Simulation summary

Within DFT (r2SCAN), interstitial H (charge 0; as H on metal; nearest metals Zn at 1.8 Å, Zn at 1.8 Å, Zn at 3.4 Å, Zn at 3.4 Å and Ga at 3.5 Å) in reduced-density amorphous InGaZnO4 (ρ = 5.53 g cm⁻³) (remark: not checked against measurements; a learned potential made the glass; this form is never the stable one in HSE06) is found to have an rms EPR linewidth ΔB_rms (whole pattern, In, Ga and H hyperfine structure) of 16.5 mT, a residual In, Ga and H hyperfine-induced ESR width without the dominant nucleus (SD of the full spectrum about its centre) of 3.7 mT and a normalized participation ratio of the spin density (~170-atom cell) of 0.041.

An O vacancy holding one H (charge 0; as H on metal; the missing O was bonded to 3 Ga; nearest metals Ga at 1.6 Å, Ga at 1.8 Å, Ga at 2.0 Å, Ga at 3.2 Å and Ga at 3.4 Å) in glassy Ga2O3 was studied in HSE06 on r2SCAN geometries (remark: not checked against measurements; a learned potential made the glass; this form is never the stable one in HSE06), where its rms EPR linewidth ΔB_rms (whole pattern, In, Ga and H hyperfine structure) equals 81.2 mT, its residual In, Ga and H hyperfine-induced ESR width without the dominant nucleus (SD of the full spectrum about its centre) equals 63.2 mT and its normalized participation ratio of the spin density (~180-atom cell) equals 0.045.